Calculated properties

Calculations on the reaction WO2Cl2(g) + 3/2 N2H4(g) → W(s) + 3/2 N2(g) + 2 HCl(g) + 2 H2O(g) with optB88-vdW//rev-vdW-DF2 (remark: this method missed its lab check, putting depositions too far uphill) yield an electronic reaction energy of 0.64 eV, a reaction free energy with each gas at 1 bar (200 °C) of -1.64 eV, a reaction free energy with each gas at 1 bar (300 °C) of -2.04 eV and a reaction free energy with each gas at 1 bar (400 °C) of -2.44 eV.

With r2SCAN+rVV10//rev-vdW-DF2, we obtain for the reaction Mo(C6H6)2(g) + 3 N2H4(g) → Mo(s) + C6H6(g) + 6 HCN(g) + 6 H2(g) (remark: this method missed its lab check, putting depositions too far uphill) an electronic reaction energy of 6.64 eV, a reaction free energy with each gas at 1 bar (200 °C) of -1.31 eV, a reaction free energy with each gas at 1 bar (300 °C) of -2.62 eV and a reaction free energy with each gas at 1 bar (400 °C) of -3.94 eV.

With RPBE//rev-vdW-DF2, we obtain for the reaction 1/2 [Cu(Me-amd)]2(g) + 1/2 chd(g) → Cu(s) + HMe-amd(g) + 1/2 C6H6(g) (HMe-amd: N,N'-dimethylacetamidine, Me-amd: N,N'-dimethylacetamidinate, chd: 1,3-cyclohexadiene) (remark: this method missed its lab check, putting depositions too far uphill) an electronic reaction energy of -0.82 eV, a reaction free energy with each gas at 1 bar (200 °C) of -1.26 eV, a reaction free energy with each gas at 1 bar (300 °C) of -1.34 eV and a reaction free energy with each gas at 1 bar (400 °C) of -1.43 eV.

Calculations on the reaction Cu(hfac)2(g) + 3 Al(C2H5)3(g) → CuAl(s) + 2 Al(C2H5)2(hfac)(g) + 5 C2H4(g) + 5/2 H2(g) (hfac: hexafluoroacetylacetonate) with rev-vdW-DF2 (remark: this method missed its lab check, putting depositions too far uphill) yield an electronic reaction energy of -1.00 eV, a reaction free energy with each gas at 1 bar (200 °C) of -4.82 eV, a reaction free energy with each gas at 1 bar (300 °C) of -5.49 eV and a reaction free energy with each gas at 1 bar (400 °C) of -6.14 eV.

With rev-vdW-DF2, we obtain for the reaction Ir(acac)(CO)2(g) + 3/2 N2H4(g) → Ir(s) + 3 HCN(g) + 4 CO(g) + 5 H2(g) (acac: acetylacetonate) (remark: this method missed its lab check, putting depositions too far uphill) an electronic reaction energy of 8.06 eV, a reaction free energy with each gas at 1 bar (200 °C) of 0.13 eV, a reaction free energy with each gas at 1 bar (300 °C) of -1.20 eV and a reaction free energy with each gas at 1 bar (400 °C) of -2.54 eV.

Calculations on the reaction Rh(Me-amd)(CO)2(g) → Rh(s) + CH3NC(CH3)NCH2(g) + 2 CO(g) + 1/2 H2(g) (Me-amd: N,N'-dimethylacetamidinate) with r2SCAN+rVV10//rev-vdW-DF2 (remark: this method missed its lab check, putting depositions too far uphill) yield an electronic reaction energy of 2.68 eV, a reaction free energy with each gas at 1 bar (200 °C) of 0.76 eV, a reaction free energy with each gas at 1 bar (300 °C) of 0.41 eV and a reaction free energy with each gas at 1 bar (400 °C) of 0.07 eV.